Calculated properties

Compound & Symmetry & Case & Method & Remark & Result \\
\hline
calcium and zirconium co-doped GaN, hexagonal BN-like polymorph with planarity enforced, 16.7% and 16.7% of cation sites respectively & - & on a wurtzite-phase (0001) template at 0% epitaxial strain, single quasirandom Ga32Ca8Zr8N48 supercell & PBEsol & not checked against measurements & a-axis lattice constant 3.356 Å; c lattice parameter 5.009 Å \\
NH2/H-terminated GaN(10-10) (one NH2 on each top-layer Ga, one H on each top-layer N) & - & N atom (in H3N2; bonded to 2 H and N; accepting an H bond from N, donating an H bond to N) of the adsorbed product of the step NH2* + N2H4 → NHNH2* + NH3, adsorbed at an areal density of 1.01/nm² & HSE06 ΔSCF on r2SCAN+rVV10 geometries & its lab check passed, but had no case like this; the product may have lower forms & BE(N 1s) relative to E_vac of the surface prior to adsorption (single-line experimental calibration) 403.89 eV; N 1s relative binding energy (substrate line set to zero) 2.70 eV \\
pristine (001) surface of β-Mo2N & - & ordered monolayer of the amine C4H11N (R-NH2 → RNH2*, R = butyl), surface density 5.54 molecules per nm², 1 in each cell & BEEF-vdW on rev-vdW-DF2 geometries & not checked against measurements; r2SCAN+rVV10's magnetism here may be an artefact; the uncoated surface has a lower, rebuilt form & reaction energy per molecule relative to the uncoated surface and gas-phase molecules (negative = favorable) -0.88 eV \\
Re/W2N(001) (single adatom, clean surface, tetragonal β-Mo2N structure type) & - & - & rev-vdW-DF2 & the same calculation in r2SCAN+rVV10 missed its lab check on metal adatoms; the adatom is metastable, as it's lower once it enters or rearranges the surface; functionals disagree on its spin; the surface is metastable, as it has a lower form & E_ad, free-atom reference (negative for exothermic adsorption) -5.949 eV \\
gaseous TiH3Cl & - & name: chlorotrihydridotitanium & binary-encounter-Bethe (BEB) theory on G0W0 levels//ωB97X-D3(BJ) & not checked against measurements & total ionization cross section at an incident electron energy of 12 eV 0.0629 Å²; total ionization cross section at an incident electron energy of 15 eV 1.36 Å²; total ionization cross section at an incident electron energy of 20 eV 3.57 Å²; total ionization cross section at an incident electron energy of 30 eV 6.25 Å²; total ionization cross section at an incident electron energy of 50 eV 8.14 Å²; total ionization cross section at an incident electron energy of 70 eV 8.48 Å² \\
a-Ga-Zn-O (cation ratio Ga:Zn = 1:1) & - & Zn atom (neighbours O at 1.94, 2.02, 2.18 and 2.22 Å; nearest metal Zn at 2.78 Å; 3.61 Å from the defect) at an O vacancy holding one H (charge 0; as H on metal; the missing O was bonded to 1 Ga and 3 Zn; nearest metals Zn at 1.7 Å, Zn at 2.0 Å, Ga at 2.2 Å, Zn at 2.7 Å and Zn at 3.0 Å) & r²SCAN & a learned potential made the glass; it may ionize in a larger cell; this form is never the stable one in HSE06 & s-like net spin within the atom's PAW radius 0.066 electrons; atomic p spin population (PAW sphere) 0.039 electrons; d-orbital spin population in the atom's PAW sphere 0.009 electrons \\
an O vacancy near the interface of orthorhombic HfO2(100) on amorphous Al2O3 & - & 5.1 Å into the amorphous Al2O3 from interface 2, at a site bonded to 3 Al & HSE06 & one site in one model & net spin moment of the cell at charge 0 0.00 Bohr magnetons; smallest Al-Al interatomic distance across the vacant site (charge state 0) 2.78 Å \\
near-interface Cu_Ga in an a-Al2O3/a-InGa3Zn2O8 stack & - & 0.4 Å into the amorphous InGa3Zn2O8 from interface 1, at a site bonded to 4 O, Fermi level at the VBM of amorphous InGa3Zn2O8, against fcc Cu and α-Ga & HISS & one site in one model; not converged with the cell's size; a hybrid's energy for a metal is a doubtful reference; not checked against measurements & defect formation energy E_f for q = -2 9.75 eV \\
diamond cubic silicon & - & tellurium on a lattice site adjacent to aluminum on a lattice site (Te_Si–Al_Si), charge 0, spin 1/2, about C3v symmetry, nucleus: Si with 4 Si at 2.35 to 2.36 Å, 5.77 Å from the atom with the most spin, mean of 3 alike & HSE06 & the cell is far too small for this state; the isotropic part lacks core polarization & isotropic ²⁹Si hyperfine parameter A_iso -21.7 MHz; anisotropic ²⁹Si hyperfine constant b (A∥ = a + 2b) -0.19 MHz \\
a-Ga-Zn-O (cation ratio Ga:Zn = 1:2) & - & Zn atom (bonded to 5 O; 3.45 Å from the defect) at an O vacancy (charge +2; the missing O was bonded to 1 Ga and 2 Zn; nearest metals Zn at 1.8 Å, Ga at 1.9 Å, Zn at 2.2 Å, Ga at 3.1 Å and Zn at 3.4 Å) & r²SCAN & such values missed their lab check; a learned potential made the glass; includes a lasting rearrangement of the glass & C_Q(⁶⁷Zn) 20.1 MHz; quadrupolar asymmetry 0.89 \\
hexagonal pentatitanium trisilicide & P6_3/mcm & zirconium substituting for titanium (Zr_Ti), most stable of the symmetry-inequivalent sites, chemical-potential limits from the pure elements or the onset of spontaneous vacancies, other compounds neglected & RPBE on r2SCAN geometries & not checked against measurements & heat of solution of bulk zirconium at the Ti-rich limit -0.13 eV; heat of solution of bulk zirconium at the Si-rich limit -1.33 eV \\
reaction Hf(Cp)* → Hf(cyclo[CCHCHCHCH])* + H* on Hf/N-terminated HfN(100) & - & - & rev-vdW-DF2 & this method missed its lab check & activation energy (E_a) relative to the adsorbed reactant state 1.20 eV \\
reaction Co(acac)2(g) + Si2H6(g) → CoSi2(s) + 2 CH3CCH(g) + 2 HCHO(g) + 2 CO(g) + 4 H2(g) & - & acac: acetylacetonate & rev-vdW-DF2 & this method missed its lab check, putting depositions too far uphill & reaction energy from total electronic energies 6.56 eV; Gibbs free energy of reaction at 200 °C and 1 bar partial pressure of each gas 0.24 eV; Gibbs free energy of reaction at 300 °C and 1 bar partial pressure of each gas -0.90 eV; Gibbs free energy of reaction at 400 °C and 1 bar partial pressure of each gas -2.04 eV \\
reaction Si3H8* → SiH3SiH2* + SiH3* on Co/Si-terminated CoSi(100) precovered with 0.6 iPr-dad per nm² & - & 1.56 nm² cell, iPr-dad: 1,4-diisopropyl-1,4-diazabutadiene & rev-vdW-DF2 & this method missed its lab check on clean surfaces' barriers; an adsorbate has partly split; an adsorbed state may be short-lived; it may split as it lands & activation energy (E_a) relative to the adsorbed reactant state 0.38 eV \\
Mo3Si(110) surface reaction SiH2I2* → SiHI2* + H* (Si-terminated slab, 8.9 at./nm² of preadsorbed Si) & - & simulation cell of 1.35 nm² in the surface plane & rev-vdW-DF2 & this method missed its lab check on clean surfaces' barriers; an adsorbed state may be short-lived; DFT didn't follow the whole path & transition-state energy relative to the separately adsorbed products 1.13 eV \\
GaAlAs2 (space group P-4m2) in which S replaces 3.12% of the As atoms (6.8×10²⁰ cm⁻³) & - & ordered alloy, periodic dopants in charge state q = 0, undoped lattice parameters from r2SCAN, w/o SOC & HSE06 on r2SCAN geometries & not checked against measurements & ε_F − ε_c for rigid undoped-host bands at matched electron concentration 0.400 eV; rigid-band DOS at E_F of the host at the same n-type carrier concentration 4.9e+21 per eV per cm³ \\